With r2SCAN+rVV10, we obtain for monoclinic SrSnSe2 (P2_1/c) a zz component of the Sr electric-field-gradient tensor in its principal axis system of 3.10 ×10²¹ V/m², a (Vxx − Vyy)/Vzz at the Sr site of 0.29, an unsigned quadrupole coupling constant (QCC) of Sr of 22.8 MHz, a frequency of the uppermost Sr NQR line of 3.78 MHz, a zz component of the Sn electric-field-gradient tensor in its principal axis system of -10.9 ×10²¹ V/m² and a (Vxx − Vyy)/Vzz at the Sn site of 0.23. With r2SCAN+rVV10, we obtain for Na3NpGe2Te6 (C2/m) a zz component of the Ge electric-field-gradient tensor in its principal axis system of -0.98 ×10²¹ V/m², a (Vxx − Vyy)/Vzz at the Ge site of 0.00, an unsigned quadrupole coupling constant (QCC) of Ge of 4.64 MHz and a frequency of the uppermost Ge NQR line of 0.774 MHz. Calculations on monoclinic PdAuBi4 (P2_1/c) with r2SCAN+rVV10 yield a zz component of the Pd electric-field-gradient tensor in its principal axis system of -0.99 ×10²¹ V/m², a (Vxx − Vyy)/Vzz at the Pd site of 0.36, an unsigned quadrupole coupling constant (QCC) of Pd of 15.8 MHz and a frequency of the uppermost Pd NQR line of 4.62 MHz. Calculations on hexagonal Ca3CuGa3Si2 (P-62m) with DFT (r2SCAN) yield a zz component of the Si electric-field-gradient tensor in its principal axis system of -6.04 ×10²¹ V/m² and a (Vxx − Vyy)/Vzz at the Si site of 0.00.